First-principles data

Calculations on an O atom (neighbours Zn at 1.97 Å (which has 4 O), Zn at 2.00 Å (4 O), In at 2.12 Å (6 O), Zn at 2.19 Å (5 O)) in In-Zn-O in the amorphous phase (In:Zn at. ratio 1:2) (defect-free, melt-quenched sample 3, broadened by 1 eV, energy scale aligned to the experimental peak of ZnO) with r²SCAN with half a core hole (remark: such values missed their lab check; a learned potential made the glass) yield an O K-edge absorption threshold (taken at a cross-section of 0.25 Mb) of 531.35 eV, an O K-edge XAS centroid (528–548 eV) of 538.66 eV, a photon energy of the 1st of 3 absorption maxima at the oxygen K edge of 534.4 eV, an O K-edge absorption peak energy (2nd of 3 peaks) of 538.8 eV and an O K-edge photoabsorption peak location (no. 3 of 3) of 543.2 eV. With r²SCAN, we obtain for the La–vacancy complex (La_Ca–V_F) in fluorite CaF2 (most stable geometry for each charge state) (remark: not checked against measurements) a trap level Et − Ev (0/+1) of 6.66 eV, a pressure coefficient of the energy separation from the VBM up to the (+1/0) level of 19 meV/GPa and a pressure derivative of the (+1/0) level depth below the conduction-band minimum of 49 meV/GPa. With rev-vdW-DF2, we obtain for Al(CH3)2F adsorbed on the Al/Ru termination of RuAl(110) (remark: this method missed its lab check; some starts fell apart, so it may be short-lived) an adsorption energy E_ads (negative = bound) of -1.80 eV and a formation energy ΔEf with respect to solid aluminum and gaseous CH4, HF and H2 of -1.90 eV. With r²SCAN+rVV10, we obtain for NiSi(010) (Pnma, b < a and b < c) with 21.3 F atoms per nm² adsorbed on the clean surface (simulation cell with a 1.13 nm² cross-section parallel to the surface) (remark: a rebuilt layer, which a real surface needn't reach; from a provisional projection; the starting surface has a lower form) a pre-modification mean ICOHP of the back bonds to Si that survive, at surface Ni that becomes bonded to 1 added F of -2.17 eV and an ICOHP_avg,after of retained Ni–Si back bonds for surface Ni coordinated by 1 added F of -2.61 eV. With r²SCAN, we obtain for BaZrO3 (Pm-3m) (cubic perovskite, ideal tensile test along [100], cell free to relax under zero stress in the other components) a transverse strain along [010] at 1% tensile strain of -0.2 % and a transverse strain along [010] at 2.5% tensile strain of -0.5 %. With RPBE//rev-vdW-DF2, we obtain for the reaction Ru(C6H6)(chd)* → Ru(chd)* + C6H6* on Ru(10-15) precovered with 5.9 NH per nm² (1.69 nm² cell, chd: 1,3-cyclohexadiene) (remark: the layer rearranges into a higher form than its reference, and a lower one may exist; the search may have missed a lower arrangement of the layer) a transition-state energy relative to the gas-phase reactant of 1.27 eV. Calculations on substitutional Si on an Mo site at the coincidence interface between tetragonal MoSi2(110) and O-terminated α-quartz SiO2(0001) (substitution on the most open Mo site at one antisite atom per 1.59 nm², 9:7 surface-cell supercell, twisted 19°, SiO2 strained by 4.4% and 4%) with r²SCAN (remark: not checked against measurements; an idealized interface, with no sites tried inside the SiO2; the partner has distorted) yield an E_seg relative to a substitutional site in bulk MoSi2 (negative if bound) of -4.60 eV. With DD-PBE0 on HSE06 geometries, we obtain for substitutional Hg on the Si site in zinc blende SiGe (F-43m) (an ordered alloy, charge 0, spin 1, about C3v symmetry, nucleus: Ge with 3 Si at 2.36 to 2.39 Å and 1 Hg at 2.59 Å, with the most spin, mean of 3 alike) (remark: the ground state is unsure; the isotropic part lacks core polarization) an a_iso(⁷³Ge) of -9.54 MHz and a ⁷³Ge dipolar hyperfine constant T (A∥ = a_iso + 2T) of -5.30 MHz. Calculations on the reaction Cu(P(CH3)3)(Cp)* → Cu(cyclo[CCHCHCHCH])(P(CH3)3)* + H* on Al-terminated θ-CuAl2(001) precovered with 6.6 CH3 per nm² (1.83 nm² of surface per periodic cell) with rev-vdW-DF2 (remark: this method missed its lab check on clean surfaces' barriers; the layer rearranges into a higher form than its reference, and a lower one may exist; it binds differently on the clean surface) yield a ΔETS relative to the clean surface (gas-phase reference for both) of 1.17 eV. Calculations on a substrate-free HfO2 film 6 cation layers thick, cut parallel to the (001) plane of the tetragonal P42/nmc crystal (Miller indices referred to a 3.6 × 3.6 × 5.2 Å cell, under +3% biaxial strain, clean surfaces) with r²SCAN+rVV10 (remark: not checked against measurements; it may have no barrier to the lower form; only metastable) yield an out-of-plane distance between metal-ion layers 1 and 2, numbered from each free surface and averaged over the two of 2.742 angstrom, an out-of-plane distance between metal-ion layers 2 and 3, numbered from each free surface and averaged over the two of 2.537 angstrom and an out-of-plane distance between metal-ion layers 3 and 4, numbered from each free surface and averaged over the two of 2.586 angstrom. With optB86b-vdW on r²SCAN geometries, we obtain for an interstitial Mn atom in Mo3Si (Pm-3n) (remark: not checked against measurements) a heat of solution of Mn from bulk manganese of 4.77 eV. With HSE06-D3(BJ), we obtain for the band of the Si-O stretch of OH bonded to Si (mixed with the motion of the slab's own bonds; one mode per cell) at the reacting site before the step O-HfCl3* + H2 → O-HfHCl2* + HCl (earlier: HfCl4 binds at O-H and loses Cl as HCl) on Q³ α-cristobalite SiO2(101) surface (4.9 SiOH nm⁻²) (cell covering 1.6 square nanometres) an avg. bond length (stretching bonds) of 1.627 angstrom.